DFT results

We ran r2SCAN+rVV10 on the etch step *TaOF2 + *F → TaOF3(g) (the Ta is an adatom, and takes F from the terrace) on Ta(110) bearing 0.8 terrace F per nm² (1.23 nm² cell) (remark: its electronic state is in doubt) and found that its Ta-F separation at the saddle point (bond formed in the reaction) is 2.15 Å, its Ta–F separation at the saddle point (shortest of 3 bonds broken in the reaction) is 2.70 Å, its length of the longest of 3 scissile Ta-F bonds in the transition-state geometry is 4.36 Å and its lower bound on the barrier's imaginary frequency along the reaction coordinate at the transition state is 62 cm⁻¹.